Simulation summary

compound; space group; case; theory; hole deformation potential [eV]
Be4Te3Se; P-4m2; -; strained cells' levels (r²SCAN, without spin-orbit coupling); 3.2
strontium zirconium selenide; Pnma; -; strained cells' levels (r²SCAN, without spin-orbit coupling); 1.2
MgIn2SnAs4; I-42m; -; strained cells' levels (r²SCAN, without spin-orbit coupling); 1.4
SrBiO3; P21/c; -; strained cells' levels (r²SCAN, without spin-orbit coupling); 2.9
ZnAlAsSe; Pmn21; temperature: 900, bands: hse06, carriers: holes, doping: 19; strained cells' levels (r²SCAN, without spin-orbit coupling); 2.9
half-Heusler TiPtGe; -; -; strained cells' levels (r²SCAN, without spin-orbit coupling); 1.1
LaCuTeS; P21/c; -; strained cells' levels (r²SCAN, without spin-orbit coupling); 0.7
Mg7SiN6; Ibam; -; strained cells' levels (r²SCAN, without spin-orbit coupling); 2.4
Na2ZnSiO4; Pc; -; strained cells' levels (r²SCAN, without spin-orbit coupling); 1.2
NaAs; P212121; -; strained cells' levels (r²SCAN, without spin-orbit coupling); 0.7
In2AsP; P-4m2; -; strained cells' levels (r²SCAN, without spin-orbit coupling); 2.3
InGeTe3; R-3; temperature: 600, bands: hse06, carriers: holes, doping: 19; strained cells' levels (r²SCAN, without spin-orbit coupling); 1.7